Calculated properties

r2SCAN gives a neutral Ge-on-Si antisite in Hf4GeSi (space group I422) (24-atom cell) an average DOS within approximately ±0.4 eV of the Fermi level of 0.385 states/eV per atom.
BEEF-vdW gives Nb4AsP3 (space group No. 8) (remark: doubtful: the average over energy may be far from the value at the Fermi level itself, and can even change the other way) an average DOS within approximately ±0.4 eV of the Fermi level of 0.293 states/eV per atom.
HSEsol gives a neutral Au vacancy in Sc4AuAg2In (space group R-3m) (32-atom cell) an average DOS within approximately ±0.4 eV of the Fermi level of 0.569 states/eV per atom.
PBEsol gives a Re substitutional on Ti in TiS (titanium(II) sulfide) (space group No. 187) (1 in 18) an average DOS within approximately ±0.4 eV of the Fermi level of 0.389 states/eV per atom.
OFR2 predicts that a Ge substitutional on Si in FeCoSi (space group No. 62) (1 in 8) has an average DOS within approximately ±0.4 eV of the Fermi level of 0.908 states/eV per atom, a spin polarisation of the electronic states near the Fermi level of -40.41 %, a M_tot per cell of 19.57 Bohr magnetons and a maximum site-projected spin moment of 2.214 Bohr magnetons.
HSE03 predicts that LuPdSn (space group No. 157) has an average DOS within approximately ±0.4 eV of the Fermi level of 0.338 states/eV per atom.
r2SCAN gives a neutral Mo-on-Al antisite defect (next to 3 Al, 12 Co and 1 Mo) in NbMoCo8Al2 (space group No. 156) (36-atom cell) an average DOS within approximately ±0.4 eV of the Fermi level of 0.955 states/eV per atom, a spin polarisation of the electronic states near the Fermi level of -39.82 % and a maximum site-projected spin moment of 1.840 Bohr magnetons.
r2SCAN predicts that a neutral Mo-on-Ta antisite in TiTaMo2 (space group P4/mmm) (32-atom cell) has an average DOS within approximately ±0.4 eV of the Fermi level of 1.143 states/eV per atom.
optPBE-vdW predicts that Pb substituting for Ni in LaNiO3 (space group R-3c) (1 in 8) has an average DOS within approximately ±0.4 eV of the Fermi level of 0.296 states/eV per atom.
optB88-vdW gives Zn substituting for Pd (site 1 of 3) in Pd4Ni2Ge2Si (space group Amm2) (1 in 16) an average DOS within approximately ±0.4 eV of the Fermi level of 0.232 states/eV per atom.
HSE06 gives the neutral C vacancy in ZrNb3CN3 (space group No. 156) (32-atom cell) an average DOS within approximately ±0.4 eV of the Fermi level of 0.284 states/eV per atom.
HSE06 gives FeCo7Ni2 (space group No. 156) an average DOS within approximately ±0.4 eV of the Fermi level of 0.379 states/eV per atom, a spin polarisation of the electronic states near the Fermi level of -42.06 % and a maximum site-projected spin moment of 3.138 Bohr magnetons.
LDA predicts that CoNi2InSb (space group No. 187) has an average DOS within approximately ±0.4 eV of the Fermi level of 0.832 states/eV per atom.
HSE06 predicts that the neutral Y vacancy in Y6ZrO12 (space group No. 148) (38-atom cell) has an average DOS within approximately ±0.4 eV of the Fermi level of 0.494 states/eV per atom.
r²SCAN+rVV10 gives Ba4Ca8AlPb3 (space group No. 8) an average DOS within approximately ±0.4 eV of the Fermi level of 0.644 states/eV per atom.
BEEF-vdW gives V4Ni5 (space group No. 139) an average DOS within approximately ±0.4 eV of the Fermi level of 1.193 states/eV per atom.